Simulation summary

According to DFT-r2SCAN, Co$_{2}$AlSi (Fm-3m) has a ΔE$_{f}$ of -0.52 eV/atom. According to r²SCAN+rVV10, gold(I,III) chloride (P-1) has a ΔE$_{f}$ of -0.42 eV/atom. At the r²SCAN+rVV10 level, titanium(IV) nitrate (P2$_{1}$/c) shows a ΔE$_{f}$ of -0.81 eV/atom. At the r²SCAN+rVV10 level, MgCdGe$_{2}$As$_{4}$ (I-4) shows a ΔE$_{f}$ of -0.24 eV/atom. At the DFT-r2SCAN level, Fe$_{8}$Co$_{2}$Si (C2/m) shows a ΔE$_{f}$ of -0.14 eV/atom. According to DFT-r2SCAN, Sr$_{5}$Ge$_{2}$Bi (I4/mcm) has a ΔE$_{f}$ of -0.83 eV/atom. According to DFT-r2SCAN, Nb$_{8}$Fe (Fmmm) has a ΔE$_{f}$ of 0.07 eV/atom. At the r²SCAN+rVV10 level, PrSbTe (P4/nmm) shows a ΔE$_{f}$ of -1.40 eV/atom. According to DFT-r2SCAN, Mg$_{2}$Zr (I4/mmm) has a ΔE$_{f}$ of -0.01 eV/atom. According to r²SCAN+rVV10, AgCuHgSiS$_{4}$ (I-4) has a ΔE$_{f}$ of -0.46 eV/atom. According to r²SCAN+U, Fe$_{3}$(P$_{2}$O$_{7}$)$_{2}$ (P2$_{1}$/c) has a ΔE$_{f}$ of -2.23 eV/atom. At the r²SCAN+rVV10 level, SrYF$_{5}$ (C2/c) shows a ΔE$_{f}$ of -4.44 eV/atom. At the rev-vdW-DF2 level, BiSb3Te6 (R3m) shows a ΔE$_{f}$ of -0.14 eV/atom. According to DFT-HSE06, Cu$_{2}$SnSe$_{2}$S (Cc) has a ΔE$_{f}$ of -0.41 eV/atom. According to r²SCAN+U, MgNiP4O12 (C2/c) has a ΔE$_{f}$ of -2.46 eV/atom. At the r²SCAN+rVV10 level, In$_{3}$SbSe$_{6}$ (P-1) shows a ΔE$_{f}$ of -0.55 eV/atom. At the r²SCAN+rVV10 level, CaTe$_{3}$O$_{8}$ (P4$_{2}$/m) shows a ΔE$_{f}$ of -1.62 eV/atom. According to HSE06+D3, Ag2HgSnTe4 (#121) has a ΔE$_{f}$ of -0.14 eV/atom. According to rev-vdW-DF2, KAuS (Cmcm) has a ΔE$_{f}$ of -0.79 eV/atom. At the r²SCAN+rVV10 level, KBa2O (Cmme) shows a ΔE$_{f}$ of -1.39 eV/atom. According to DFT-r2SCAN, LuBiO3 (R3c) has a ΔE$_{f}$ of -2.52 eV/atom. According to DFT-r2SCAN, Na$_{2}$Pt$_{3}$Ge (R-3m) has a ΔE$_{f}$ of -0.55 eV/atom. According to DFT-r2SCAN, BaSc$_{2}$Si$_{3}$O$_{10}$ (P2$_{1}$/m) has a ΔE$_{f}$ of -3.39 eV/atom. According to DFT-r2SCAN, orthorhombic Y$_{3}$Ge$_{5}$ has a ΔE$_{f}$ of -0.78 eV/atom. According to r²SCAN+rVV10, SrSn$_{3}$Se$_{4}$ (Pm) has a ΔE$_{f}$ of -0.93 eV/atom. According to DFT-r2SCAN, Nb9Mo7 (P4/mmm) has a ΔE$_{f}$ of -0.12 eV/atom. At the DFT-r2SCAN level, YZrGa$_{3}$ (Immm) shows a ΔE$_{f}$ of -0.67 eV/atom. According to DFT-r2SCAN, YPd7As2 (I4/mmm) has a ΔE$_{f}$ of -0.61 eV/atom. At the DFT-r2SCAN level, K$_{3}$GdI$_{6}$ (P2$_{1}$/c) shows a ΔE$_{f}$ of -1.68 eV/atom. According to DFT-r2SCAN, baddeleyite-type NbON (P21/c) has a ΔE$_{f}$ of -1.99 eV/atom. At the DFT-r2SCAN level, CaPd$_{4}$Si$_{3}$ (P4/mmm) shows a ΔE$_{f}$ of -0.74 eV/atom. At the r²SCAN+rVV10 level, Sc$_{3}$CuSi$_{2}$ (Pnma) shows a ΔE$_{f}$ of -0.71 eV/atom.